According to DD-r²SCAN, Mn at a substitutional site in elemental silicon (Si) (overall spin moment 2 μB when the defect charge is +1, 3 μB when it is 0) (remark: may be a broken-symmetry spin state) has a (+/0) CTL above the VBM of 0.27 eV and a (+/0) CTL below the CBM of 0.88 eV. In the lab, Si (Fd-3m) shows a defect level above the valence band of 0.34 eV (for Mn, donor, substitutional) and a defect level below the conduction band of 0.43 eV (for Mn, donor). At the r²SCAN on r²SCAN+rVV10 geometries level, the reaction Si-H + NH3 → Si-NH2 + H2 of one molecule with one Si-H bond in hydrogenated amorphous SiCN with 21 atomic percent hydrogen (simulated as Si₄₆N₃₂C₂₆H₂₈) (single typical site, bond length 1.49 Å, target Si coordination: 1 H, 1 N, 2 C, leaving H coordination: 1 Si) (remark: barely checked against measurements; the glass is a bond-switching model; other bonds change too; this glass's gap and easiest reactions may be those of defects; probably about 0.2 eV too low, to judge by coupled cluster on molecules; the highest of 2 saddles; a higher saddle may lie on the way) shows a reaction barrier measured from the molecule's most stable state beside the bond of 1.63 eV. At the LC-ωPBE level, an O vacancy near the interface of orthorhombic Hf₀.₅Zr₀.₅O₂(100) on amorphous SiO₂ (1.8 Å into the amorphous SiO2 from interface 1, total charge 0, reaction: Si-Si + a free H atom → Si• + H-Si, or a bridge of H) (remark: one path at one site in one model; an end point may not be fully relaxed; may include a change elsewhere in the stack; the path dips below its end; not checked against measurements) shows an activation energy of the reverse reaction of 0.41 eV and a ΔE_rxn of -0.35 eV. According to r²SCAN+rVV10, the etch step (*O)2Si(OH)2 + H2O(g) → (*O)Si(OH)3 + *OH (H2O breaking the Si-O back bond; once the site has reacted with 1 H2O) on amorphous SiO₂ surface bearing 4.1 OH per square nanometer (Si site, reactant r(Si-O) = 1.62, 1.63, 1.63, 1.64 Å, rupture of the 1.63 Å bond, A_cell = 1.45 nm²) (remark: one patch of a glass that a learned potential made; one site of one small amorphous model; the surface is metastable, as it has a lower form) has a change in surface-normal dipole per cell with products adsorbed vs. the pre-reaction surface (outward positive) of 0.18 e Å. At the CCSD(T)//ωB97X-D3(BJ) level, the gas-phase ion-pair formation e⁻ + SH(NEt2) → S(NEt2)⁺ + H⁻ + e⁻ (remark: not checked against measurements) shows a thermochemical onset at 0 K of 9.58 eV. At the ωB97X-D3(BJ) level, gaseous HfF2Cl2⁻ (doublet, anion of: dichlorodifluorohafnium) shows a distance from central Hf to ligand F of 1.956 Å, a distance from central Hf to ligand Cl of 2.454 Å, an angle subtended at Hf by two Cl atoms of 94 degrees, a smallest Cl–Hf–F valence angle of 94 degrees, a θ_max(Cl–Hf–F) of 148 degrees and an angle subtended at Hf by two F atoms of 95 degrees. According to r²SCAN+rVV10, the band of the O-H stretch of hydrogen-bonded OH bonded to two Al (the higher in wavenumber of 2 such; one mode per cell) at the reacting site after the step O-H* + MoCl5 → O-MoCl4* + HCl on (0001)-oriented α-Al₂O₃ with a hydroxylated surface (15.3 bridging OH sites/nm²) (1.4 nm² surface cell) (remark: not checked against measurements; the product may have lower forms) has an infrared intensity I_⊥ (per cell, field perpendicular to the surface plane) of 12 km/mol. According to ωB97M-V/SMD//B3LYP-D4 with no outer waters, [Ni(C₂H₃N₃)(H₂O)₅]2+ in water (octahedral, triplet, ligand bound by 1 ring N, protonated at ring N; ligand, in any protonation state: 1,2,4-triazole) has a Wiberg bond order of the Ni–N(ring) bond of 0.23 and a Ni–OH2 Wiberg bond index of 0.16. At the DFT-r2SCAN level, an O atom (bonded to 2 Ga and 1 Zn; 3.54 Å from the defect) at an O vacancy (charge 0; the missing O was bonded to 1 In, 1 Ga and 2 Zn; nearest metals In at 1.7 Å, Zn at 1.9 Å, Zn at 2.1 Å, Ga at 2.6 Å and In at 3.3 Å) in amorphous InGaZnO4 (remark: not checked against measurements; a learned potential made the glass; with the core hole its sign may differ) shows an O 1s binding energy shift without final-state effects, relative to the O average in the defect-free film of -0.44 eV and an O 1s BE shift (initial state only, same atom, defective minus pristine) of -0.05 eV. According to r²SCAN+rVV10, polar o-ZrO₂ with 3.12% of the cations replaced by Ca and 1.56% of the O sites left vacant as compensation ((001) film, in-plane biaxial strain -1%, a single quasi-random Zr₃₁CaO₆₃ configuration) (remark: not checked against measurements) has a tr(ε^S)/3 (static, relative) of 24.2, an out-of-plane static relative permittivity of the film, strain-clamped of 27.2, a mean optical dielectric constant of 4.99, a static relative permittivity ε_r along the long axis a at constant strain of 20.6, a b-axis static k value at fixed strain of 24.8 and a static relative permittivity ε_r along the polar c-axis at constant strain of 27.2. According to B2GP-PLYP-D3(BJ)//ωB97X-D3(BJ), dissociative ionization of gaseous HfCl(NH₂)₃ by electron impact to give HfCl(NH₂)₂ + NH₂⁺ + 2 e⁻ (remark: not checked against measurements) has a thermochemical onset at 0 K of 15.72 eV. According to r²SCAN ΔSCF, an O atom (bonded to 2 Hf at 2.10 to 2.14 Å and 2 W at 2.17 Å; 1.5 Å into the orthorhombic Hf0.5Zr0.5O2 from the electrode's outer plane that the polarization points towards) in a stack of orthorhombic Hf₀.₅Zr₀.₅O₂ film between (001)-oriented tungsten electrodes (remark: atoms' shifts narrowly missed their lab check; one small model of the interface; the shift's zero is unsure by a few tenths of an eV) has an O 1s BE shift (vs. mean line in orthorhombic Hf₀.₅Zr₀.₅O₂, 3–5.5 Å from the metal) of 0.06 eV. According to DFT-PBEsol, interstitial F at the coincidence interface of NiAl(110) with Ta-terminated WC-type TaN(0001) (one impurity atom per 1.51 nm², near-coincidence match of 13:20 surface cells, in-plane rotation 16.1°, misfit accommodated by straining TaN 1.5% and -0.6%) (remark: the same calculation in r2SCAN missed its lab check; an idealized interface, with no sites tried inside the TaN; the conductor would break within itself first) has a Rice-Wang change in work of separation per solute atom, solute on the TaN fracture surface (negative if embrittling) of -3.73 eV. According to r²SCAN+rVV10//rev-vdW-DF2, acac adlayer/IrAl(110) (Al/Ir termination) (1.02 nm² cell, acac: acetylacetonate) (remark: not checked against measurements; lies above a mixture of thinner and denser layers in rev-vdW-DF2) has a mean formation energy per adsorbate at 3.9 per nm², referenced to CH₄(g), H₂O(g) and H₂(g) of 5.16 eV. At the LAK on r²SCAN geometries level, the metal with the most spin at an O vacancy (charge +1) in amorphous gallium zinc oxide with an atomic Ga:Zn ratio of 1:5 (remark: not checked against measurements; a learned potential made the glass; the isotropic part lacks core polarization; such forms are almost never the stable ones; some sites aren't minima in HSE06) shows an isotropic ⁶⁹Ga hyperfine coupling (mean over 16 sites where that is Ga) of 1343 MHz, an isotropic ⁶⁹Ga hyperfine coupling (lowest of 16 sites where that is Ga) of 445 MHz, an isotropic ⁶⁹Ga hyperfine coupling (highest of 16 sites where that is Ga) of 2098 MHz and a scatter (1σ) of the isotropic ⁶⁹Ga hyperfine coupling (over 16 sites where that is Ga) of 535 MHz. At the ωB97X-D3(BJ) level, gaseous CuCp(SMe2)⁻ (doublet, in loosely held pieces, anion of: (cyclopentadienyl)(dimethyl sulfide)copper) shows a stockholder (Hirshfeld) charge on Cu of 0.28 e and a Hirshfeld spin density on Cu of 0.01. According to HSE06 on r²SCAN geometries, an In atom (bonded to 6 O at 2.07 to 2.39 Å) in non-crystalline In–Ga–Zn oxide with [In]:[Ga]:[Zn] = 3:1:2 (quenched, defect-free, sample ID 5) (remark: such values missed their lab check, which had only other elements; a learned potential made the glass) has a ¹¹⁵In NQCC (C_Q) of -241 MHz. At the transition-state theory on rev-vdW-DF2//r²SCAN+rVV10 level, the reaction Al (second layer) + Ge (top layer) → Al (top layer) + Ge (second layer) (direct exchange between the top two layers; the two bonded atoms swap places directly, with no adatom or vacancy to help) on adsorbate-free Ge-terminated Si(001) surface with 2×1 periodicity (2.36 nm² supercell) (remark: not checked against measurements) shows a log₁₀ of the first-order rate constant for crossing the barrier from an intermediate, in s⁻¹, at 400 °C of 6.9, a log₁₀ of the first-order rate constant for crossing the barrier from an intermediate, in s⁻¹, at 600 °C of 8.5, a log₁₀ of the first-order rate constant for crossing the barrier from an intermediate, in s⁻¹, at 800 °C of 9.5 and a log₁₀ of the first-order rate constant for crossing the barrier from an intermediate, in s⁻¹, at 1000 °C of 10.1. At the RPBE//rev-vdW-DF2 level, the reaction Al(CH3CH(CH2)CH3)(N(CH3)2)* → Al(CH3CH(CH2)CH3)* + N(CH3)2* on Al/Sc-terminated Al3Sc(111) (remark: this method puts whole depositions too far uphill) shows an energy of reaction with all species adsorbed separately of 0.32 eV. According to r²SCAN+rVV10, Ta(NtBu)(NEt2)3 adsorbed on fluorinated monoclinic ZrO2(-111), with 18.0 F per nm² (coverage 0.56 per nm², intact) (remark: not checked against measurements; the surface is metastable, as it has a lower form; a bond of the surface opens) has a ΔE_ads (negative means binding) of -1.68 eV. According to DFT-r2SCAN, La/Ta co-doped tetragonal ZrO₂ (P42/nmc) with 6.25% La and 6.25% Ta on the cation sites (Zr₂₈La₂Ta₂O₆₄ SQS supercell, one configuration, matched to the polar phase's (001) plane at 0% biaxial strain, own lowest-energy orientation) (remark: not checked against measurements) has a short lattice constant of the pseudocubic cell of 5.108 Å, a median of the three pseudocubic lattice parameters of 5.131 Å and a longest pseudocubic lattice constant of 5.309 Å. According to PBEsol on HSE06 geometries, an Al monovacancy in aluminium nitride (AlN) (net charge -2, electron spin 1/2, roughly Cs local symmetry) has a net unpaired spin on all aluminum atoms combined of 0.02 electrons and a net unpaired spin on all nitrogen atoms combined of 0.98 electrons. According to r²SCAN+rVV10, tricarbonyl(2,3-dimethylbutadiene)ruthenium adsorbed on a full inhibitor layer of acetylacetone (enol) (bound by Hacac → C5H7O2* + ½ H2; 2.7 per nm²) on Cu(111) (clean surface) (surface cell area 1.48 nm²) (remark: the inhibitors move aside, over an unknown barrier) has a minimum molecule–inhibitor H–H distance of 2.17 Å, a height of the precursor Ru atom above the topmost heavy atom of the undisturbed layer of 3.2 Å and an adsorbate net charge from Bader analysis of -0.01 e. At the B3LYP-D4/C-PCM level, the first transition state in the aqueous cleavage of the Si-O bond of Si(CH3)(OH)2-OSiH3 (a cluster model of a low-k organosilicate) by two HF (3 further explicit waters, etchant at 1 mol/L, its parts already together, associative path; at this point: Si-F forms) shows a r(Si–O_leaving) of 1.703 Å, an imaginary-mode frequency ν_i (magnitude) of 112 1/cm, an incipient Si–F bond length of 2.159 Å and a forming bond–leaving group bond angle of 173 degrees.